| Formula | Case | Functional | Remark | Result |
|---|---|---|---|---|
| gaseous SbO2 | name: antimony dioxide | PBE0-D3(BJ)//ωB97X-D3(BJ) | not checked against measurements; a ground state's spin is unsure | adiabatic ionization energy 9.98 eV |
| TiN(111) bearing a full monolayer of O on the next N sites, one third of them capped with H, vs. amorphous HfO2 at 6.7 OH/nm² | initial uptake of MoO2Cl2 after the inhibitor (dimethylamino)trimethylsilane (100 Pa; a layer with a one-molecule gap in each cell wherever it stays), precursor at 10 Pa | transition-state theory on rev-vdW-DF2//r2SCAN+rVV10 (no better than guessing on published processes) | this method missed its lab check on sticking probabilities; first steps on ideal surfaces, not a film's selectivity; one patch of a glass that a learned potential made; the limits are for a further step that takes 1 s or no time; this approach missed its lab check on selectivity; uptake on oxidised TiN is rough | lower limit of log10 of the uptake rate on oxidised TiN over that on HfO2 (250 °C) -2.2; upper limit of log10 of the uptake rate on oxidised TiN over that on HfO2 (250 °C) 0.6 |